{"formula": "Zn2Sc", "sg": "I4/mmm, #139", "xc": "revTPSS", "density of electronic states g(E) within roughly 0.2 eV on either side of the Fermi level [states/eV per atom]": 0.720, "mean Fermi velocity ⟨vF⟩ [10⁵ m/s]": 4.489}
{"formula": "NbTaAsP", "sg": "Imm2, #44", "case": "biaxial ε∥ = -1.5%, (001) plane", "xc": "PBEsol", "remark": "doubtful: the average over energy may be far from the value at the Fermi level itself, and can even change the other way", "density of electronic states g(E) within roughly 0.2 eV on either side of the Fermi level [states/eV per atom]": 0.163}